DFT results

formula & case & method & remark & core-level C 1s binding-energy shift (relative to C bonded to 3 H and C in gaseous Ga(iPr)3, a mean over 6 such atoms) [eV] \\
\hline
OH-terminated α-cristobalite SiO$_{2}$(101) bearing 4.9 single Si–OH groups per square nanometer & C atom (bonded to 3 H and C; one of 6 alike) of intact adsorbed Ga(iPr)3, areal coverage of 0.61 per square nanometer & HSE06 ΔSCF on r2SCAN+rVV10 geometries & not checked against measurements & -0.85 \\